With hybrid DFT (HSE06), we obtain for Pb5V3O12F (P63/m) a theoretical band gap Eg of 4.0 eV.

With r²SCAN+rVV10, we obtain for CdAlSbTe (R3m) a net magnetic moment μ of 0.0 μ_B/atom.

With the study of doping limits (r²SCAN, against HSE06's band edges), we obtain for YAuO2 (P63/mmc) an n-type doping limit below the conduction band minimum of 1.68 eV, a p-type pinning energy relative to the VBM of -0.48 eV and a minimum of the electron and hole doping limits of -0.48 eV.

With DFT (r2SCAN), we obtain for Ba3PdAs2 (Pnma) an E_f of -1.2 eV/atom.